First-principles data

Crystal & Symmetry & Case & Method & Remark & Result \\
\hline
the reaction Al(CH3CH(CH2)CH3)2I* → Al(CH3CH(CH2)CH3)I* + CH3CH(CH2)CH3* on Al-terminated γ-TiAl(110) & - & - & RPBE//rev-vdW-DF2 & - & intrinsic activation energy of the surface step, from the adsorbed reactant 0.00 eV; transition-state level on the energy profile, with the gas-phase reactant as zero -0.07 eV \\
GaAs & F-43m, #216 & ordered Cd-for-Ga substitution (1 per 8 Ga sites), Ga₇CdAs₈ (F-43m), uncharged cell, stretched in the [111] direction with all other strains free to relax & r²SCAN & - & true stress in tension at 1% strain 0.97 GPa; true stress in tension at 2.5% strain 2.47 GPa; true stress in tension at 5% strain 4.92 GPa; true stress in tension at 7.5% strain 7.32 GPa; true stress in tension at 10% strain 9.40 GPa; true stress in tension at 12.5% strain 10.9 GPa \\
amorphous Si3N4 with 4.3 NH2 and 4.3 NH per nm² & - & TiBr4 adsorbed, 1.16 nm² cell, gas at 10 Pa & transition-state theory on ωB97M-V//r2SCAN+rVV10 & not checked against measurements; includes a surface proton's move; one patch of a glass that a learned potential made; the slab has a lower form & log10 of the equilibrium fractional coverage by the intact molecule at 250 °C, ignoring reactions 0.0 \\
gas-phase reaction TiH(OiPr)3 → Ti(OiPr)2 + iPrOH & - & - & ωB97M(2)//PBE0-D3(BJ) & not checked against measurements; the saddle lies below the separated products; the program warned about an electronic state; the products need a change of spin & ΔH‡ (298 K), one step 240.6 kJ mol⁻¹ \\
Si & - & substitutional F atom, charge-neutral, 1 unpaired spin, F relaxed off-center to an interstitial-like position next to a vacancy & r²SCAN & rough, as its spin state depends on the k-points; rough, as an atom is too loosely held to be harmonic & longitudinal spring constant between fluorine and its nearest silicon atom among the neighbors of its relaxed and initial positions 21.7 eV/Å²; spring constant for stretching between fluorine and each of the 2nd through 3rd closest silicon atoms adjacent to it or to its initial position 0.4 eV/Å²; k_stretch(F–Si) for the 4th closest Si to F among those adjacent to it or to its initial site 0.5 eV/Å²; k_stretch(F–Si) for the 5th–6th closest Si to F among those adjacent to it or to its initial site 1.2 eV/Å² \\
Si(001) with an overlayer of HfO₂ & - & mean line of the regular O atoms inside the amorphous HfO2 in a stack & HSE06 ΔSCF & one small model of the interface & O 1s peak position in binding energy (zero at the Si VBM, one-point experimental calibration) 529.99 eV \\
atomic C adsorbed on Si/Ti-terminated C54-TiSi2(131) (axes a < b < c) & - & - & rev-vdW-DF2 & this method missed its lab check; the surface itself rearranges & formation energy w.r.t. CH₄(g) + H₂(g) 1.76 eV \\
the gas-phase dissociative electron attachment e⁻ + GeMe(OMe)2 → Ge(OMe)2 + CH3⁻ & - & - & ωB97M-V//ωB97X-D3(BJ) & not checked against measurements & thermodynamic energy threshold E_thr at 0 K 0.87 eV \\
P_1 on Ir(111) & - & - & r2SCAN+rVV10 & not checked against measurements & energy change on adsorbing an isolated atom on the surface (negative if bound) -5.740 eV \\
single Cl adatom on clean TiN(100) & - & - & rev-vdW-DF2 & the same calculation in r2SCAN+rVV10 missed its lab check on barriers; the program warned about an electronic state & adatom migration barrier for hopping in the most favorable direction 0.309 eV \\
Y-doped wurtzite AlN with Y on 8.33% of cation sites & - & (0001) film, in-plane biaxial strain +2%, a single quasi-random Al₄₄Y₄N₄₈ configuration & r2SCAN+rVV10 & not checked against measurements & piezoelectrically stiffened longitudinal sound velocity along the c axis 9.80 km/s \\
an isolated pair of neutral Cr and Os atoms & - & lowest electronic state found, classical scattering by the repulsive part of the potential, by centre-of-mass energy & scalar-relativistic PBE0 & not checked against measurements & transport cross section at 100 eV 3.90 Å²; transport cross section at 300 eV 2.61 Å²; transport cross section at 1000 eV 1.53 Å²; transport cross section at 3000 eV 0.843 Å² \\
reaction dmap* → CH3N(CH2)CH2CH(CH3)O* + H* on Ni(111) & - & dmap: 1-dimethylamino-2-propoxide & r2SCAN+rVV10//rev-vdW-DF2 & not checked against measurements & reaction energy for separately adsorbed reactants and products 0.11 eV \\
alpha-Ti & - & substitutional Ta atom & PBEsol & this method missed its lab check & formation energy change ΔE_form for a -1.5% hydrostatic change in cell volume 16 meV; formation energy change ΔE_form for a +1.5% hydrostatic change in cell volume -14 meV; change in defect formation energy at -2% biaxial strain in the (001) plane -6 meV; change in defect formation energy at +2% biaxial strain in the (001) plane 10 meV; change in defect formation energy at -1% strain under uniaxial stress along [100] -6 meV; change in defect formation energy at +1% strain under uniaxial stress along [100] -4 meV \\
polar orthorhombic (Pca21) Hf₀.₅Zr₀.₅O₂ with Sc on 6.25% of the cation sites and Ta on 6.25% of the cation sites & - & zero stress, one Hf₁₄Zr₁₄Sc₂Ta₂O₆₄ special quasirandom structure (SQS) & HSE06 & not checked against measurements & unit-cell parameter a 5.247 angstrom; b-axis length 5.031 angstrom; c-axis lattice parameter 5.062 angstrom \\
loss of one H atom from adsorbed SiHI₂ to the Mo(111) surface, leaving SiI₂* and H* & - & - & harmonic transition-state theory on r2SCAN+rVV10//rev-vdW-DF2 & the same calculation in rev-vdW-DF2 missed its lab check on barriers; the path may rise further; only an estimate, as no saddle converged; further bonds break past the saddle & log₁₀ of the forward rate constant kf (s⁻¹) at 200 °C 12.2; log₁₀ of the forward rate constant kf (s⁻¹) at 300 °C 12.2; log₁₀ of the forward rate constant kf (s⁻¹) at 400 °C 12.2; log10(k_rev/s⁻¹) at 300 °C, per site at unit coverages 8.2 \\
N(CH₃)₂/RuSi(110), CsCl-type, Ru/Si-terminated surface & - & A = 0.97 nm² & r2SCAN+rVV10//rev-vdW-DF2 & not checked against measurements; the surface itself rearranges; a forced packing, past saturation & mean energy of formation per adspecies at a surface density of 7.2 nm⁻², relative to CH₄(g), NH₃(g) and H₂(g) 3.01 eV \\
amorphous Si2N2O with 1.7 NH2, 3.4 OH and 3.4 NH per nm² & - & band of the O-H stretch of OH bonded to Si (the lower in wavenumber of 2 such; one mode per cell), 1.2 nm² cell & rev-vdW-DF2 & such values missed their lab check in r2SCAN+rVV10; one small patch, and a learned potential made the glass & ω_harm 3576 cm-1 \\
amorphous InGaZnO4 of low density (4.75 g/cm³) & - & O atom (neighbours Zn at 1.83 Å (which has 3 O), Ga at 1.88 Å (4 O), In at 2.08 Å (4 O); 3.21 Å from the defect) at an O vacancy (charge +2; the missing O was bonded to 2 In and 1 Zn; nearest metals Zn at 2.4 Å, Zn at 2.8 Å, In at 2.9 Å, Ga at 3.9 Å and Zn at 4.0 Å), 1 eV broadening, energy scale calibrated to ZnO's measured peak & r2SCAN with half a core hole & such values missed their lab check; a learned potential made the glass; includes a lasting rearrangement of the glass & O K-edge onset energy (σ = 0.25 Mb) 531.78 eV; O K-edge XAS centroid (528–548 eV) 539.12 eV; energy position of peak 1 of 4 in the O K-edge X-ray absorption near-edge structure 533.2 eV; hν at the 2nd of 4 O K-edge absorption maxima 537.5 eV; photon energy at the 3rd of 4 O K-edge absorption maxima 542.6 eV; energy position of peak 4 of 4 in the O K-edge X-ray absorption near-edge structure 546.3 eV \\
dissociation of BH₂N(C(CH₃)(NCH(CH₃)₂))(CH(CH₃)₂)* into iPr-amd* and BH₂* on the Co(0001) surface & - & iPr-amd: N,N'-diisopropylacetamidinate & harmonic transition-state theory on RPBE//rev-vdW-DF2 & - & log10(k_rev/s⁻¹) at 300 °C, per site at unit coverages 9.7; log10 γ at 300 °C, γ = reaction probability per gas-surface collision -16.8 \\
substitutional Mg on the Cu sublattice at the Σ5 (310)/[001] STGB in θ-CuAl₂ & - & 0.91 nm² per solute atom & RPBE & not checked against measurements & solute-induced change in the work of separation per solute atom in the Rice-Wang model, lowest-energy site on either fracture surface (negative = embrittling) -1.27 eV \\
isolated system of one neutral strontium atom and one neutral cadmium atom & - & lowest state found, referenced to the free atoms & scalar-relativistic r2SCAN & not checked against measurements & two-body interaction energy at 0.3 Å separation 10805.7 eV; two-body interaction energy at 0.35 Å separation 7381.9 eV; two-body interaction energy at 0.4 Å separation 5191.6 eV; two-body interaction energy at 0.45 Å separation 3658.9 eV; two-body interaction energy at 0.5 Å separation 2660.7 eV; two-body interaction energy at 0.6 Å separation 1522.0 eV \\
aqueous-phase scission of the silicon–tin bond in SiF₃-SnH₃ (a molecular model for SiGeSn) by the F⁻ ion & - & associative attack at 1 molar etchant, with 3 more water molecules included explicitly & ωB97M-V/SMD//B3LYP-D4 & this method missed its lab check & free energy of the product complex with respect to the isolated reactants at 25 °C -113.4 kJ mol⁻¹ \\
surface dissociation step CH₃N(C)CH₂CH₂N(CH)CH₃* + * → CH₃N(C)CH₂CH₂N(C)CH₃* + H* on Al/Co-terminated CoAl(110) & - & - & r2SCAN+rVV10//rev-vdW-DF2 & not checked against measurements; the slab's lower magnetic state isn't used & reaction energy for separately adsorbed reactants and products -1.06 eV \\
monoclinic HfO₂ & - & Te on the O site, defect charge 0, O site with CN = 3, host d(O–Hf) = 2.04–2.14 Å & r²SCAN & - & mean QTAIM charge q(O) of 3 atoms 3.0 Å from the centre of the defect -1.34 e; Bader charge of one O atom 3.1 Å from the defect center -1.30 e; Bader charge of one O atom 3.2 Å from the defect center -1.30 e; Bader charge of one Hf atom 3.2 Å from the defect center 2.65 e; Bader charge of one Hf atom 3.4 Å from the defect center 2.65 e; Bader charge of one O atom 3.8 Å from the defect center -1.34 e \\
gas-phase dissociation Ru(cod)(CO) → Ru(CO) + cod & - & cod: 1,5-cyclooctadiene & ωB97M-V//ωB97X-D3(BJ) & not checked against measurements & dissociation energy at 0 K 2.49 eV \\
gas-phase reaction Sn(OiPr)4 → Sn(OH)(OiPr)3 + propene & - & - & transition-state theory on r2SCAN-D4//PBE0-D3(BJ) & not checked against measurements & decadic logarithm of k∞ in s⁻¹ at a temperature of 200 °C -10.5; decadic logarithm of k∞ in s⁻¹ at a temperature of 300 °C -6.1; decadic logarithm of k∞ in s⁻¹ at a temperature of 400 °C -3.0 \\
an O vacancy near the interface of amorphous SiO2 on amorphous InGaZnO4 & - & 3.3 Å into the amorphous InGaZnO4 from interface 1, total charge +1, reaction: H in the O vacancy → the vacancy + H on a nearby anion & HSE06 + transition-state theory with a kT/h prefactor & one path at one site in one model; not checked against measurements & log10 kr (s⁻¹, ZPE-corrected, T = 125 °C) -3.7; log10 kr (s⁻¹, ZPE-corrected, T = 400 °C) 3.3 \\
C & Fd-3m, #227 & substitutional vanadium atom, defect charge +1, V in a relaxed off-site position, scattering by free carriers excluded, 1e20 defects per cm³, at 300 K within the RTA & HSE06 (partly with r2SCAN force constants) + T-matrix and Boltzmann transport & the same calculation in r2SCAN missed its lab check on dopants that give free carriers; from a small supercell, whose images affect the defect strongly & 50% accumulation frequency of the lattice thermal conductivity 4.8 THz; mean free path below which phonons carry 50% of the heat 2400 nm \\
an isolated pair of neutral Br and Ba atoms & - & lowest electronic state found, spin-unrestricted & scalar-relativistic r2SCAN & - & twice the total spin projection (2S_z) at 0.3 Å 1; twice the total spin projection (2S_z) at 0.35 Å 1; twice the total spin projection (2S_z) at 0.4 Å 1; twice the total spin projection (2S_z) at 0.45 Å 1; twice the total spin projection (2S_z) at 0.5 Å 1; twice the total spin projection (2S_z) at 0.6 Å 5 \\
diamond-cubic Ge & Fd-3m & H on Ge's site, charge -3, H relaxed off the site, like an interstitial beside a vacancy, no free-carrier scattering, 1e20 defects/cm³ & HSE06 (partly with r2SCAN force constants) + T-matrix and Boltzmann transport & the same calculation in r2SCAN missed its lab check on dopants that give free carriers; rough, as its electronic state depends on the k-points; rough, as an atom is too loosely held to be harmonic & mean defect-induced phonon scattering rate at 0.5 THz 0.28 ns⁻¹; mean defect-induced phonon scattering rate at 1 THz 5.1 ns⁻¹; mean defect-induced phonon scattering rate at 1.5 THz 43 ns⁻¹; mean defect-induced phonon scattering rate at 2 THz 140 ns⁻¹; mean defect-induced phonon scattering rate at 3 THz 80 ns⁻¹; mean defect-induced phonon scattering rate at 4 THz 120 ns⁻¹ \\
C interstitial at the coincidence-site-lattice interface between tetragonal WSi₂(110) and Ti-terminated TiN(111) & - & solute coverage 1 atom per 0.71 nm², 4:9 coincidence cell, 0.2° rotation, TiN strained 1.2% and 0.4% & RPBE & not checked against measurements; an idealized interface, with no sites tried inside the TiN & segregation energy of the most favorable segregation site, with respect to an interstitial site in bulk WSi₂ (negative for binding) -3.39 eV \\